Calculated properties

formula & space group & functional & IR intensity of the strongest mode [km/mol per formula unit] & total integrated infrared absorption intensity per unit volume [km/mol per Å³] & fraction of the total IR intensity in the strongest line [%] & maximum phonon frequency ω_max at the Gamma point (no NAC) [cm⁻¹] \\
\hline
LaLu2ScTe6 & Cmc2_1 & r2SCAN & 412 & 10.05 & 12 & 225 \\